First-principles data

We ran r2SCAN on beryllium incorporated on the gallium sublattice next to beryllium incorporated on the gallium sublattice (Be_Ga–Be_Ga) in gallium nitride (in its lowest form at each charge) (remark: the pair may not be bound; not checked against measurements) and found that its relaxation volume in charge state -2 with the Fermi level at the valence band maximum is -13.2 Å^3, its relaxation volume in charge state -2 with the Fermi level at the conduction band minimum is -24.7 Å^3, its ∂E^f/∂ε_biax, (001) plane, tensile ε > 0, q = -2, EF = VBM is 309 meV/%, its minimum ∂E_form/∂ε over orientations, uniaxial tension along [100] with lateral relaxation, charge state -2, Fermi level at Ev is 101 meV/% and its max ∂E_form/∂ε for [100] uniaxial stress, tension positive, maximum taken over orientations, charge state q = -2, εF = VBM is 106 meV/%.
We ran ωB97M-V//ωB97X-D3(BJ) on the gas-phase dissociation La(NH2)(OEt)2⁺ → La(NH2)(OEt)⁺ + OEt (remark: not checked against measurements; a structure keeps a stray imaginary mode) and found that its dissociation energy (T = 0 K) is 1.91 eV.
When the second intermediate in the aqueous cleavage of the Si-Si bond of SiH3-SiH3 (a cluster model of silicon) by OH⁻ (1 further explicit water, etchant at 1 mol/L, associative path; at this point: with the bond broken and a new group on the center) is calculated with ωB97M-V/SMD//B3LYP-D4, the IAO charge on the central Si atom is 1.01 e, the IAO charge on the leaving Si is -0.26 e and the Si–O Wiberg index for the newly created bond is 0.76.
When aluminum incorporated on the silicon sublattice next to the nitrogen vacancy (Al_Si–V_N) in beta-silicon nitride (on the N site with 3 Si neighbours at a mean 1.73 Å, net spin 1 μB at charge +1 and 0 μB at charge 0) is calculated with HISS (remark: one charge is never the lowest (negative U)), the offset ΔQ of the potential energy curve minima for charge states +1 and 0 is 3.18 amu^½ Å and the max. atomic displacement, +1/0 is 0.41 Å.